DFT results

With r²SCAN+rVV10, we obtain for the etch step (*Si)2(*SiCl)Si• + ClF3(g) → (*Si)2(*SiCl)SiF + ClF2(g) (the dangling bond taking F from ClF3) on Cl-terminated Si(100)-(2×1) (one Cl per dimer atom) (1.18 nm² cell) (remark: this method missed its lab check on barriers; no saddle was found; semilocal DFT tends to lower or remove radicals' barriers) a forward barrier from the starting geometry of the path of 0.00 eV. Calculations on the reaction O-H* + AlMe2(OiPr) → O-AlMe(OiPr)* + CH4 (first ligand exchange) on hydroxylated α-cristobalite SiO2(101) with 4.9 single silanols per nm² (1.63 nm² cell) with rev-vdW-DF2//r²SCAN+rVV10 (remark: r2SCAN+rVV10 missed its lab check on barriers) yield a barrier height referenced to the adsorbed state of 0.54 eV, a transition state energy with respect to the isolated reactants of -0.90 eV and an Eb,rev referenced to the adsorbed products of 2.21 eV.